Calculated properties

* Zr4PdCd (P4/mmm): PBEsol bulk elastic modulus 114 GPa